Simulation summary

LiAgSe (space group F-43m); DFT-r2SCAN; G-modulus: 18 GPa; elastic modulus: 47 GPa
LiCa6CoSe8O24 (space group I-4, No. 82); r2SCAN+U; G-modulus: 15 GPa; elastic modulus: 40 GPa
CrV3Ti2B2C4 (space group Amm2, No. 38); DFT-PBEsol; G-modulus: 206 GPa; elastic modulus: 498 GPa
MoSi2-type Zr2Pd (space group I4/mmm); DFT-r2SCAN; G-modulus: 50 GPa; elastic modulus: 133 GPa
IrNiSi (space group F-43m, No. 216); DFT-r2SCAN; G-modulus: 88 GPa; elastic modulus: 234 GPa
Al2Fe9Zr6Si (space group P63/mcm, No. 193); DFT-r2SCAN; G-modulus: 84 GPa; elastic modulus: 209 GPa
MgCuTeSe3O10 (space group P1, No. 1); r2SCAN+rVV10; G-modulus: 20 GPa; elastic modulus: 51 GPa
CuZn14Ga4Al5V8N32 (space group P1); DFT-r2SCAN; G-modulus: 80 GPa; elastic modulus: 208 GPa
zinc blende cadmium(II) telluride; r2SCAN+rVV10; G-modulus: 14 GPa; elastic modulus: 37 GPa [expt.: shear modulus = 14 GPa (polycrystal, 298 K), Young's modulus = 36.52 GPa (cubic)]
Sc5Sb2Te2 (space group Cmce); r2SCAN+rVV10; G-modulus: 38 GPa; elastic modulus: 98 GPa
ZnAlSbTe (space group R3m); DFT-r2SCAN; G-modulus: 29 GPa; elastic modulus: 73 GPa
Co4SrSi2 (space group P4/nmm, No. 129); DFT-r2SCAN; G-modulus: 41 GPa; elastic modulus: 97 GPa
FeGe16Si6O44(PO4) (space group C2); DFT-r2SCAN; G-modulus: 30 GPa; elastic modulus: 72 GPa
Ir3Pt19Cu2Si12 (space group P-42m); DFT-r2SCAN; G-modulus: 71 GPa; elastic modulus: 192 GPa
titanium tetranitrate (Ti(NO3)4) (space group P21/c, No. 14); r2SCAN+rVV10; G-modulus: 7 GPa; elastic modulus: 19 GPa
CsRbMg2P2 (space group P4/nmm); DFT-r2SCAN; G-modulus: 19 GPa; elastic modulus: 45 GPa
Zn3CdO4 (space group Pmn21, No. 31); r2SCAN+rVV10; G-modulus: 31 GPa; elastic modulus: 87 GPa
PtCuBe4 (space group F-43m); DFT-r2SCAN; G-modulus: 116 GPa; elastic modulus: 286 GPa
Pt4Ag4Ga (space group P-3m1); DFT-r2SCAN; G-modulus: 47 GPa; elastic modulus: 129 GPa
TlGeCl3 (space group Pc, No. 7); r2SCAN+rVV10; G-modulus: 5 GPa; elastic modulus: 13 GPa
Bi2AgO6 (space group C2/m, No. 12); DFT-r2SCAN; G-modulus: 32 GPa; elastic modulus: 86 GPa
Cd3Al2Ge3O12 (space group Ia-3d); DFT-r2SCAN; G-modulus: 82 GPa; elastic modulus: 209 GPa
In3AgPdRh4Mn3 (space group I-4m2, No. 119); DFT-r2SCAN; G-modulus: 60 GPa; elastic modulus: 158 GPa
Cd2MgSe2S (space group Cmc21, No. 36); r2SCAN+rVV10; G-modulus: 16 GPa; elastic modulus: 43 GPa